Task: estimate the r²SCAN+rVV10 result for cadmium-doped wurtzite ZnS (33.3% of cation sites) (unstressed, disorder represented by a single Zn₃₂Cd₁₆S₄₈ quasirandom cell).
Answer: Zn effective coordination number 4.0, average bond length of Zn 2.339 Å, Cd effective coordination number 4.0, average bond length of Cd 2.512 Å, S effective coordination number 3.9 and average bond length of S 2.382 Å

Q: What does r²SCAN+rVV10 give for rock salt ZnO with Ge on 4.17% of the cation sites and compensating vacancies on 4.17% of the cation sites (stress-free, one quasi-random Zn44Ge2O48 cell)?
A: The Zn effective coordination number is 5.8, the average bond length of Zn is 2.119 Å, the Ge effective coordination number is 5.9, the average bond length of Ge is 1.915 Å, the O effective coordination number is 5.6 and the average bond length of O is 2.105 Å.

Task: estimate the r²SCAN+rVV10 result for ZnO in the NaCl (B1) structure containing 16.7% sodium and 16.7% indium on the metal sites (unstressed, disorder represented by a single Zn₃₂Na₈In₈O₄₈ quasirandom cell).
Answer: Zn effective coordination number 5.7, average bond length of Zn 2.138 Å, In effective coordination number 5.9, average bond length of In 2.170 Å, Na effective coordination number 5.9 and average bond length of Na 2.280 Å

Task: estimate the r²SCAN+rVV10 result for zincblende ZnO with 2.08% Zr and 2.08% charge-compensating vacancies on the cation sublattice (unstressed, disorder represented by a single Zn₄₆ZrO₄₈ quasirandom cell).
Answer: Zn effective coordination number 4.0, average bond length of Zn 1.964 Å, Zr effective coordination number 3.9, average bond length of Zr 1.976 Å, O effective coordination number 3.9 and average bond length of O 1.965 Å

Task: estimate the r²SCAN+rVV10 result for wurtzite ZnO with Co on 33.3% of the cation sites (stress-free, one quasi-random Zn32Co16O48 cell) (remark: an electronic state is unsure).
Answer: Zn effective coordination number 4.0, average bond length of Zn 1.965 Å, Co effective coordination number 4.0, average bond length of Co 1.969 Å, O effective coordination number 4.0 and average bond length of O 1.966 Å